Simulation summary

Calculations on the band of the Ge-Si stretch of SiH bonded to two Cl and Ge (one mode per cell) at the reacting site after the step SiH2Cl2(g) → SiHCl2* + H* (at neighbouring atoms of two dimers in one row (bare Ge and bare Ge)) on clean Si(001)-2×1 (2.4 nm² cell) with DFT (PBEsol) (remark: not checked against measurements; the product may have lower forms) yield an absolute IR intensity A per cell (E-field perpendicular to the surface) of 0.2 km/mol.
With r2SCAN+rVV10, we obtain for the band of the Si-O stretch of O bonded to Ge and Si (mixed with the bend of OH bonded to Ge; Ge-O stretch of O bonded to Ge and Si; 2 modes per cell) at the reacting site before the step Ge-O-H* + HfCl4 → Ge-O-HfCl3* + HCl (earlier: GeCl4 binds at O-H and loses Cl as HCl, then H2O replaces the grafted group's Cl with OH, releasing HCl (three times)) on α-cristobalite SiO$_2$(101) slab bearing 4.9 single silanols (≡Si-OH) per square nanometer of surface (1.6 nm² per periodic cell) (remark: not checked against measurements) an absolute IR intensity A per cell (E-field perpendicular to the surface) of 360 km/mol.
Calculations on the band of the bend of OH bonded to two Zn (one mode per cell) at the reacting site before the step O-HfCl3* + H2O → O-HfCl2(OH)* + HCl (earlier: HfCl4 binds at O-H and loses Cl as HCl) on InGaZnO$_4$ (amorphous, surface OH: 6.9 nm⁻²) (1.2 nm² per periodic cell) with DFT (PBEsol) (remark: not checked against measurements; one small patch, and a learned potential made the glass; other bonds also changed, which the equation doesn't show; rough, from few k-points) yield an infrared intensity per cell, sum of the two in-plane polarizations of 160 km/mol.
Calculations on the band of the wag of CH2 bonded to two C (one mode per cell) at the reacting site after the step N-H* + Si(nPr)(OMe)3 → N-Si(nPr)(OMe)2* + MeOH on β-Si$_3$N$_4$(0001) with 6.0 NH$_2$/nm² and 6.0 NH/nm² (1.5 nm² per periodic cell) with r2SCAN+rVV10 (remark: not checked against measurements; the product may have lower forms) yield an absolute IR intensity A per cell (E-field perpendicular to the surface) of 2.1 km/mol.
Calculations on the band of the antisymmetric C-H stretch of CH3 bonded to Ga (4 modes per cell) at the reacting site after the step GaMe3 → GaMe2* + Me* on pristine Ir(111) slab (1.0 nm² per periodic cell) with DFT (PBEsol) (remark: not checked against measurements; the product may have lower forms) yield an absolute IR intensity A per cell (E-field perpendicular to the surface) of 3.2 km/mol.
Calculations on the band of the O-H stretch of OH bonded to two Al (the higher in wavenumber of 2 such; 3 modes per cell) at the reacting site before the step Ru(chd)(CO)3 → Ru(chd)(CO)2* + CO (chd = 1,3-cyclohexadiene) on hydroxylated α-Al2O3(0001), with 15.3 bridging OH per nm² (1.4 nm² cell) with rev-vdW-DF2 (remark: not checked against measurements) yield an absolute IR intensity A per cell (E-field perpendicular to the surface) of 30 km/mol.
Calculations on the band of the symmetric Mo-N stretch of NH bonded to three Mo (one mode per cell) at the reacting site after the step NH2* → NH* + H* (earlier: NH2 is adsorbed alone) on pristine Mo(110) slab (1.1 nm² per periodic cell) with r2SCAN+rVV10 (remark: not checked against measurements; the product may have lower forms) yield an absolute IR intensity A per cell (E-field perpendicular to the surface) of 0.8 km/mol.
Calculations on the band of the Hf-Cl stretch of Cl bonded to Hf (the higher in wavenumber of 2 such; one mode per cell) at the reacting site before the step O-H* + O-HfCl3* → (O)2HfCl2* + HCl (earlier: HfCl4 binds at O-H and loses Cl as HCl; one surface proton had also moved) on hydroxylated (001)-oriented monoclinic HfO$_2$ surface with 7.6 × 10¹⁴ bridging OH/cm² (1.1 nm² per periodic cell) with DFT (PBEsol) (remark: not checked against measurements) yield an absolute IR intensity A per cell (E-field perpendicular to the surface) of 24 km/mol.